Computed values

## InGaZnO4 in a low-density amorphous state at 5.53 g/cm³, Zn atom (bonded to 5 O; to 4 O without the defect; 2.90 Å from the defect) at interstitial H (charge +1; as a hydroxyl; nearest metals Zn at 2.3 Å, Ga at 2.4 Å, Zn at 2.8 Å, Zn at 2.9 Å and Zn at 3.1 Å)
r²SCAN results
remark: not checked against measurements; a learned potential made the glass; without the cell's charged background, about 0.2 eV higher per unit of positive charge; with the core hole its sign may differ
initial-state Zn 1s binding-energy shift (relative to its element's mean in the defect-free film): 0.04 eV
initial-state Zn 1s binding-energy shift (relative to the same atom without the defect): 0.19 eV